Computed values

According to PET-OMat-S (machine-learned potential), Ba$_{2}$ScTaO$_{6}$ (P4/mmm) (+0.5% biaxial strain in the (110) plane) has an average volume per atom of 14.5 A^3/atom.